r²SCAN run on amorphous gallium-zinc oxide (1:1 Ga:Zn), O atom (bonded to 2 Ga and 1 Zn; 1.91 Å from the defect) at interstitial H (charge -1; as a hydroxyl; nearest metals Ga at 2.4 Å, Zn at 2.4 Å, Ga at 2.7 Å, Ga at 2.8 Å and Ga at 2.8 Å) (remark: such values missed their lab check; a learned potential made the glass; metals trap two of the electrons, and in HSE06 such forms are almost never as stable as charge +1; includes a lasting rearrangement of the glass) finished: NQCC C_Q for ¹⁷O = 3.88 MHz, η (EFG) = 0.62